Simulation summary

When hexagonal lithium manganese borate [No. 174] is calculated with PBEsol+DMFT (remark: not the ground state), the largest long-lived d-shell local moment in the paramagnetic state is 4.850 μB and the largest equal-time local magnetic moment of any d shell is 4.865 μB.
We ran DFT (r2SCAN) on cubic Fe<sub>15</sub>Ni [No. 221] and found that its DOS near E<sub>F</sub> (about ±0.4 eV) is 0.647 states/eV per atom, its spin polarisation near the Fermi level is -56.08 % and its largest atomic spin magnetic moment is 2.829 μB.
We ran vdW-DF-C09 on a (10-11) slab of rhombohedral Ti<sub>7</sub>Co<sub>6</sub> [No. 166] (film 12.5 angstroms in thickness) and found that its computed E<sub>gap</sub> is 0.00 eV.
When Zn substituting for Hg (Zn<sub>Hg</sub>) in monoclinic Hg<sub>2</sub>As<sub>3</sub>Br [No. 15] (1/12 substitution) is calculated with DFT-PBEsol, the substitution energy E<sub>sub</sub> is -0.33 eV.
When orthorhombic Y<sub>3</sub>Ag<sub>2</sub>PdSi<sub>2</sub>Ge [No. 38] is calculated with PET-OMat-S (machine-learned potential), the B<sub>0</sub> is 89 GPa.
We ran hybrid DFT (HSE06) on Ti substituting for Cr in KCrS2 [R3m] (1 in 7) (remark: doubtful) and found that its computed largest gap near E<sub>F</sub> is 1.931 eV.
When a nanosheet of triclinic CaSb<sub>2</sub>F<sub>12</sub> [No. 2] (1L nanosheet) is calculated with r2SCAN+rVV10, the computed E<sub>gap</sub> is 6.24 eV.
We ran DFT-PBEsol on monoclinic Hf<sub>5</sub>TiMo<sub>2</sub>N<sub>8</sub> [No. 10] and found that its DOS near E<sub>F</sub> (about ±0.4 eV) is 0.426 states/eV per atom.
When TlInZrBr6 [R3] is calculated with DFT (LDA) (remark: doubtful: it includes the strain energy of another functional's geometry), the formation energy per atom is -1.38 eV/atom.
When a (1 1 0) slab of tetragonal Pb<sub>3</sub>SnSe<sub>3</sub>Te [No. 99] (film 6.3 angstroms in thickness) is calculated with hybrid DFT (HSE06), the computed E<sub>gap</sub> is 1.17 eV.
When hexagonal Zr<sub>6</sub>VSb<sub>2</sub> [No. 189] is calculated with DFT (r2SCAN), the second-order elastic constant C<sub>33</sub> is 142.1 GPa, the second-order elastic constant C<sub>44</sub> is 73.95 GPa, the ν<sub>H</sub> is 0.342, the polycrystalline longitudinal sound velocity is 4.800 km s⁻¹, the transverse sound velocity v<sub>t</sub> of the polycrystalline aggregate is 2.352 km s⁻¹ and the Debye temperature from elastic constants is 281.3 K.
When As substituting for Ta in TaTe4 [C2/c] (1 in 6) is calculated with PET-OMat-S (machine-learned potential), the substitution energy E<sub>sub</sub> is 2.36 eV.
When the (11-20) surface of Cu2Sb3 [R-3c] (14.0 Å film) is calculated with HISS, the work function φ is 4.77 eV.
We ran DFT (r2SCAN) on a (1 1 1) slab of cubic Hf<sub>3</sub>Si [No. 221] (film 9.7 angstroms in thickness) and found that its DOS near E<sub>F</sub> (about ±0.2 eV) is 0.949 states/eV per atom.
When Zn substituting for Pt (Zn<sub>Pt</sub>) (next to 4 Co and 8 Pt) in orthorhombic CoPt<sub>3</sub> [No. 47] (16.7% Zn substitution) is calculated with PBEsol+DMFT, the largest long-lived d-shell local moment in the paramagnetic state is 1.453 μB and the largest equal-time local magnetic moment of any d shell is 1.847 μB.
When monoclinic MgZnGeO<sub>4</sub> [No. 8] is calculated with DFT-PBEsol, the formation energy per atom is -1.86 eV/atom.